An In atom (bonded to 6 O at 2.10 to 2.37 Å) in non-crystalline In–Ga–Zn oxide with [In]:[Ga]:[Zn] = 10:1:1 (defect-free, melt-quenched sample 6) was studied in r²SCAN (remark: such values missed their lab check, which had only other elements; a learned potential made the glass), where its indium-115 quadrupolar coupling C_Q equals -185 MHz and its asymmetry parameter η of the electric field gradient tensor equals 0.86.